First-principles data

Calculations on CMo2 in P-3m1 with v2-sregTM yield a density of states within about 0.4 eV of the Fermi level of 0.538 states/eV per atom.
With r2SCAN, we obtain for the Co-Pt-Ga compound Co₂PtGa₃ in P4/mmm a density of states within about 0.4 eV of the Fermi level of 0.361 states/eV per atom.
Calculations on Zr₂V₂GeSi in P4mm with PBEsol yield a density of states within about 0.4 eV of the Fermi level of 0.517 states/eV per atom.
Calculations on zirconium ruthenium silicide (ZrRu₂Si₂) in I4/mmm with PBEsol yield a density of states within about 0.4 eV of the Fermi level of 0.461 states/eV per atom, a shear modulus (Hill average) of 84.22 GPa, a Young's modulus (Hill average) of 222.0 GPa, an elastic constant C11 of 306.4 GPa, an elastic constant C12 of 150.6 GPa and an elastic constant C13 of 150.6 GPa.